Computed values

PBE+U gives W2FeRbO8 (P-3m1) a unit-cell parameter a of 5.822 Å and a lattice constant c of 7.767 Å.